Calculated properties

Ta4Co3Ir3Al6 (space group C2) was studied in MS-B86bl (remark: doubtful: it includes the strain energy of another functional's geometry), where its energy measured from that of the Fmm2 ordering with an unlike-pair fraction of 75% equals -5.448 meV per atom.